a free-standing (001) film of 6 cation layers cut from antipolar orthorhombic (Pbca) HfO2, indexed on a 10.0 × 5.2 × 5.0 Å cell, at -3% biaxial strain, bare by LDA on r2SCAN+rVV10 geometries (remark: not checked against measurements) => surface energy σ (mean of both faces, relative to the equally strained crystal) 2.13 J/m2, energy difference ΔE relative to the undeformed monoclinic (P21/c) bulk crystal 623.9 meV per cation, bulk energy change from the unstrained monoclinic (P21/c) phase to the parent crystal at the slab's strain 81.6 meV per cation, size of the vacuum-level shift from one face to the other 0.00 eV